First-principles data

Si(100)-(2×1) with the dangling bond of every dimer atom saturated by one H, F atom (bonded to Si of the surface; one of 3 alike) of reacted ClF3 (split into Cl (on Si) and 3 × F (on Si)), coverage 0.85 per nm²; PBEsol ΔSCF on r²SCAN+rVV10 geometries (remark: not checked against measurements; other products may be lower); core-level F 1s binding-energy shift relative to F bonded to Cl in gaseous ClF<sub>3</sub>, a mean over 3 such atoms: -2.56 eV
pristine bixbyite-type Y<sub>2</sub>O<sub>3</sub>(111), F atom (in F5Mo; bonded to Mo; F-Mo 1.84 Å; one of 3 alike) of reacted MoF6 (split into F5Mo (on O and Y) and F (on Y)), coverage 0.52 per nm²; r²SCAN ΔSCF on r²SCAN+rVV10 geometries (remark: not checked against measurements; other products may be lower; less sure, as electrons probably drifted into a level that the hole pulls down); F 1s binding energy minus that of F bonded to Mo in gaseous MoF<sub>6</sub>: -2.91 eV; F 1s BE shift due to final-state effects, referenced to F bound to Mo in MoF<sub>6</sub> vapor: -1.58 eV
bare GaN (10-10) substrate, F atom (bonded to C; F-C 1.36 Å; one of 2 alike) of intact adsorbed hexafluorobutadiene, coverage 1.01 per nm²; PBEsol ΔSCF on r²SCAN+rVV10 geometries (remark: not checked against measurements); F 1s core-electron binding-energy shift relative to molecular C<sub>4</sub>F<sub>6</sub> in the gas phase, F bound to C at 1.35 Å: -2.92 eV
α-cristobalite SiO2(101) with 4.9 Si-CH3 per nm², F atom (in C4F6; bonded to C; F-C 1.31 Å; one of 3 alike) of reacted hexafluorobutadiene (turned into C5H3F6 (with CH3 from the slab, on Si)), coverage 0.61 per nm²; HSE06 ΔSCF on r²SCAN+rVV10 geometries (remark: not checked against measurements; other products may be lower); core-level F 1s binding-energy shift relative to F bonded to C in gaseous C<sub>4</sub>F<sub>6</sub>, a mean over 6 such atoms: -1.10 eV
α-OSn (P4/nmm), (H<sub>i</sub>–F<sub>O</sub>) defect complex, charge +2, atom: F with 4 Sn at 2.26 to 2.48 Å and 4 O at 2.51 to 2.72 Å, part of the defect; HSE06 ΔSCF on r²SCAN geometries (remark: such values missed their lab check, which had only other elements); ΔE<sub>B</sub>(F 1s) relative to F_O (q = +1): -0.10 eV
cubic calcium fluoride CaF<sub>2</sub> (Fm-3m), (V<sub>Ca</sub>–Y<sub>Ca</sub>) defect complex, charge -1, atom: F with 1 Y at 2.18 Å and 2 Ca at 2.32 Å, 2.2 Å from the defect; PBEsol ΔSCF on r²SCAN geometries (remark: such values missed their lab check, which had only other elements); F 1s core-electron binding energy shift (ΔCEBE) relative to the pristine lattice: -0.42 eV
bare In<sub>0.5</sub>Ga<sub>0.5</sub>As (110) substrate, F atom (bonded to As of the surface) of reacted SF6 (split into F3S (with no bond to the surface), F (on In), F (on As) and F (on Ga)), coverage 0.69 per nm²; PBEsol ΔSCF on r²SCAN+rVV10 geometries (remark: not checked against measurements; the alloy is an ordered stand-in; other products may be lower); F 1s binding energy minus that of F bonded to S in gaseous SF<sub>6</sub>: -5.57 eV
hydroxylated anatase TiO2(001), with 4.7 terminal OH per nm², F atom (bonded to Mo; F-Mo 1.84 Å; one of 2 alike) of intact adsorbed MoF6, coverage 0.78 per nm²; r²SCAN ΔSCF on r²SCAN+rVV10 geometries (remark: not checked against measurements; the real surface's full reconstruction is left out; at best metastable, as a reacted form is lower; less sure, as electrons probably drifted into a level that the hole pulls down); F 1s binding energy minus that of F bonded to Mo in gaseous MoF<sub>6</sub>: -2.67 eV; F 1s BE shift due to final-state effects, referenced to F bound to Mo in MoF<sub>6</sub> vapor: -1.51 eV
bare m-HfO<sub>2</sub>(001) surface, F atom (bonded to N, and to Hf of the surface) of intact adsorbed NF3, coverage 0.95 per nm²; PBEsol ΔSCF on r²SCAN+rVV10 geometries (remark: not checked against measurements; the surface is metastable, as it has a lower form; at best metastable, as a reacted form is lower; less sure, as electrons probably drifted into a level that the hole pulls down); F 1s binding energy minus that of F bonded to N in gaseous NF<sub>3</sub>: -1.93 eV
pristine Mo(110), F atom (bonded to Ti, and to Mo of the surface; one of 3 alike) of intact adsorbed TiF4, coverage 0.89 per nm²; PBEsol ΔSCF on r²SCAN+rVV10 geometries (remark: not checked against measurements); ΔBE(F 1s) vs. F bonded to Ti in TiF<sub>4</sub>(g) (adsorbate-free surface work function Φ added): -3.59 eV
tetragonal HfO<sub>4</sub>Si (I4<sub>1</sub>/amd), (V<sub>Hf</sub>–F<sub>O</sub>) defect complex, charge -3, atom: F with 1 Si at 1.62 Å and 1 Hf at 2.40 Å, part of the defect; PBEsol ΔSCF on r²SCAN geometries (remark: such values missed their lab check, which had only other elements); ΔE<sub>B</sub>(F 1s) relative to F_O (q = +1): -2.10 eV
clean β-Si<sub>3</sub>N<sub>4</sub>(0001) slab, F atom (in F4Mo; bonded to Mo; F-Mo 1.83 Å; one of 2 alike) of reacted MoF6 (split into F3Mo (on N) and 3 × F (on Si)), coverage 0.67 per nm²; r²SCAN ΔSCF on r²SCAN+rVV10 geometries (remark: not checked against measurements; the surface is metastable, as it has a lower form; other products may be lower; less sure, as electrons probably drifted into a level that the hole pulls down); F 1s binding energy minus that of F bonded to Mo in gaseous MoF<sub>6</sub>: -1.92 eV; F 1s BE shift due to final-state effects, referenced to F bound to Mo in MoF<sub>6</sub> vapor: -1.75 eV